DFT results

Compound  Space group  System  Functional  Remark  Surface energy [J/m²]
NbSr₂O₄  I4/mmm  (1 0 2)-oriented surface  r²SCAN+rVV10  -  1.1
ordered BeGe₀.₅Si₂.₅As₂  Cm  (9 1 0)-oriented surface  r²SCAN  -  1.0
Ba3Sr9Bi4I4Br8  C2  (100) surface  r²SCAN  perhaps lowered by a distortion  0.4
BeGe2B2O8  I41/acd  (100) surface  r²SCAN  -  1.1